Computed values

N2H4 adsorbed on Hf/N-terminated HfN(100) by rev-vdW-DF2 (remark: this method missed its lab check; the program warned about an electronic state) → Ead (negative = bound) -1.44 eV, energy of formation from NH3(g) and H2(g) 0.45 eV
SiO2(101) (α-cristobalite, OSiMe3: 2.4 nm⁻², OH: 2.4 nm⁻²), C atom (in C2HF3O2; bonded to 3 F and C) of reacted CF3COOH (turned into C3H4F3O2 (with CH3 from the slab, on Si)), coverage 0.61 per nm² by PBEsol ΔSCF on r2SCAN+rVV10 geometries (remark: not checked against measurements; one of several forms of this termination; other products may be lower) → ΔBE(C 1s) vs. C bonded to 3 F and C in CF3COOH(g) -2.03 eV
HfO2 (polar orthorhombic Pca2₁) doped with Sc on 18.8% of the cation sublattice and charge-balanced by vacancies on 4.69% of O sites, stress-free, one quasi-random Hf26Sc6O61 cell, single domain, axis 1 the long one and 3 along the polarization as counted from fluorite by r2SCAN+rVV10 (remark: the polar phase is strongly distorted; a more distorted form of the stress-free polar phase is lower) → frozen-ion elastic constant C33 461 GPa
Σ41 (910)[001] symmetric tilt grain boundary in fcc Ir by LAK + Landauer transport (remark: the same calculation in r2SCAN missed its lab check) → AR 0.401 fΩ m², electron reflection coefficient R (mean) 44.5 %, area-normalized Landauer conductance 1.110 ×10¹⁵ S/m²
amorphous In-Ga-Zn-O (In:Ga:Zn = 4:1:1), O atom (bonded to 2 In and 1 Ga; 1.81 Å from the defect) at interstitial H (charge -1; as a hydroxyl; nearest metals Zn at 2.3 Å, Ga at 2.5 Å, In at 2.5 Å, Zn at 2.7 Å and Ga at 2.8 Å) by r²SCAN (remark: not checked against measurements; a learned potential made the glass; it may ionize in a larger cell; metals trap two of the electrons, and in HSE06 such forms are almost never as stable as charge +1; without the cell's charged background, about 0.2 eV higher per unit of positive charge; with the core hole its sign may differ) → initial-state O 1s binding energy relative to the average for oxygen in the defect-free film 0.25 eV, O 1s BE shift (initial state only, same atom, defective minus pristine) 0.29 eV
3C-SiC [F-43m], Ta_C defect by HSE06 + a hydrogenic model with r2SCAN's band mass (remark: spin-orbit coupling matters here, and is left out; less sure for a partly filled d or f shell) → ε(0/1+) − Ev 2.19 eV, Ec − ε(0/1+) 0.04 eV
rutile TiO2 with 4 In for Ti and 4 Ta for Ti in 8 formula units, lowest arrangement found, stress-free, space group P-421m, the ideal rutile cell's axes a ≤ b by LDA (remark: not checked against measurements) → a-axis length 4.750 Å, unit cell parameter b 4.750 Å, c 3.193 Å, volume per formula unit 36.02 Å^3
wurtzite GaN doped with 16.7% Sc on the cation sites, stress-free, one quasi-random Ga40Sc8N48 cell by r²SCAN (remark: the same calculation in r2SCAN+rVV10 missed its lab check) → high-frequency dielectric constant perpendicular to the c axis 5.58, extraordinary component of the high-frequency dielectric tensor, E ∥ c 5.73
wurtzite GaN doped with 16.7% La on the cation sites, (0001) film at +1% biaxial strain, one quasi-random Ga40La8N48 cell, single domain by LDA (remark: not checked against measurements) → piezoelectric stress coefficient e33 1.17 C/m², piezoelectric stress coefficient e31 -0.51 C/m², piezoelectric stress coefficient e15 -0.43 C/m², piezoelectric modulus e31,f of a laterally clamped film -0.94 C/m²
CH3CH2OH* → CH3CH2O* + H* on Co(0001) by rev-vdW-DF2 (remark: this method missed its lab check) → forward barrier Ea,fwd, referenced to the adsorbed reactant 0.73 eV, transition-state energy referenced to the vapour-phase reactant 0.09 eV
RuAl [Pm-3m], S on Al's site by PBEsol (remark: not checked against measurements) → formation energy relative to the most stable S site in the extreme Ru-rich limit, where a native defect has zero formation energy 0.00 eV, formation energy relative to the most stable S site in the extreme Al-rich limit, where a native defect has zero formation energy 0.00 eV, E_f − E_f,min for S sites at mid-range chemical potentials 0.00 eV
the (22-45) twin boundary in WC-type MoP by RPBE (remark: not checked against measurements) → work of separation 2.38 J/m^2
gaseous TaCl5, name: tantalum pentachloride by ωB97M-V//ωB97X-D3(BJ) → tantalum 5d content of the orbital containing the added electron in the relaxed negative ion 67 %, chlorine 3p content of the orbital containing the added electron in the relaxed negative ion 25 %, proportion of the additional electron's orbital in the relaxed negative ion not described by the free atoms' occupied shells 7 %, r_rms (added-electron orbital, anion at its optimized geometry) 1.7 Å
amorphous-phase InGaZnO4, Ga atom (bonded to 4 O at 1.85 to 1.86 Å), defect-free, quenched sample 2 by LAK on r2SCAN geometries (remark: such values missed their lab check; a learned potential made the glass) → ⁷¹Ga quadrupole coupling C_Q (eQV_zz/h) 20.5 MHz
phosphosilicate glass with one P to eight Si (modelled as Si32P4O74), reaction P=O + NH3 → P(NH2)-OH of one molecule with one P=O bond, at one 1.46 Å bond picked as typical, with the attacked P bonded to O at 1.46, O at 1.55, O at 1.57 and O at 1.57 Å, and the double bond's O to 1 P, in the product by r2SCAN+rVV10 (remark: the glass is a bond-switching model) → q_Bader(attacked P) 3.74 e, Bader net atomic charge q(O) of the double-bond oxygen -1.40 e, atoms-in-molecules (AIM) net charge of the molecule's nitrogen -1.59 e, net atomic charge of the transferred H from Bader analysis 0.63 e
Al2Au [Fm-3m], off-center O on the Al site by RPBE + defect scattering theory (remark: not checked against measurements; a host atom left its site as it relaxed; spin-orbit coupling would change it) → residual resistivity increase per at.% of defects, dilute limit 17.3 μΩ cm per at.%
gas-phase dissociative ionization e⁻ + Mo(MeCp)(NO) → Mo(MeCp) + NO⁺ + 2 e⁻ by r2SCAN-D4//ωB97X-D3(BJ) (remark: not checked against measurements; a ground state's spin is unsure) → thermodynamic threshold (T = 0 K) 13.43 eV
NiAl(110) with 1.1 fluorine atoms per square nanometre on the terrace, etch step *Ni + *F → NiF(g) (the Ni is an adatom, and takes F from the terrace), 0.92 nm² cell by r2SCAN+rVV10 → Ni-F separation at the saddle point (bond formed in the reaction) 2.57 Å, ω_imag at the TS, lower bound on its absolute value 85 1/cm
adsorbate-free Ru(0001), surface Ru atom (bonded to 9 Ru, and to Cl of the adsorbate; level with the adsorbate-free surface's top heavy atom; one of 6 alike) beside reacted Cl2 (split into 2 × Cl (on Ru)), coverage 0.99 per nm² by r2SCAN+rVV10 (remark: other products may be lower) → smallest bonded Ru–Ru distance 2.58 Å, d_max(Ru–Ru) 2.74 Å, length of the Ru-Cl bond to the adsorbed species 2.47 Å
hydroxylated monoclinic HfO2(-111), with 2.3 terminal OH and 2.3 bridging OH per nm², reaction O-H* + AlCl3 → O-AlCl2* + HCl (first ligand exchange), 1.31 nm² cell by r2SCAN+rVV10 (remark: other bonds change too) → length of the newly formed Al–O bond in the product 1.72 Å
bromine–tantalum neutral-atom pair in isolation, lowest electronic state found, the interaction energy over the bare nuclei's repulsion by scalar-relativistic r2SCAN (remark: not checked against measurements) → φ(r = 0.8 Å) 0.0113, φ(r = 0.9 Å) 0.00786, φ(r = 1 Å) 0.00552
Pd ad-cluster of 4 atoms on Mo(110), lowest heaped or upright form by r2SCAN+rVV10 → d_min(Pd-Pd) in the cluster 2.60 Å, d_min to surface Mo 2.54 Å, net Bader charge of the cluster -1.56 e, net Hirshfeld spin moment of the cluster 0.0 μ_B, E_adh, frozen free-cluster reference (positive = bound) 10.84 eV
benzaldehyde adsorbed on TiN(111), with a full layer of O in the places of the next N, coverage 1.08 per nm², intact by r2SCAN+rVV10 (remark: not checked against measurements; an idealized termination; a bond of the surface opens) → energy of adsorption, negative when adsorption is favorable -1.06 eV
NH2/NH-terminated β-Si3N4(0001) with 6.0 NH2 nm⁻² and 6.0 NH nm⁻², N atom (in C7H13HfN2; bonded to 2 C and Hf; accepting an H bond from N) of the adsorbed product of the step N-Hf(C5H5)(NMe2)2* + NH3 → N-Hf(C5H5)(NH2)(NMe2)* + HNMe2 (earlier: HfCp(NMe2)3 binds at N-H and loses NMe2 as HNMe2), coverage 0.67 per nm² by r2SCAN ΔSCF on r2SCAN+rVV10 geometries (remark: not checked against measurements; the product may have lower forms) → nitrogen 1s binding energy relative to that of N bonded to 2 C and one Hf in cyclopentadienyl tris(dimethylamino)hafnium vapour -1.15 eV, initial-state contribution to ΔEB(N 1s), referenced to the N site with one Hf and 2 C neighbors in Hf(C5H5)(NMe2)3(g) -0.40 eV, final-state (relaxation) contribution to the N 1s binding-energy shift vs N bound to 2 C and one Hf in gaseous CpHf(NMe2)3 -0.75 eV